Simulation summary

r2SCAN+rVV10 run on fcc Co(111) grown on K₂UO₄(001) (remark: this method failed a lab check: work of separation) finished: work of separation = 0.45 J/m²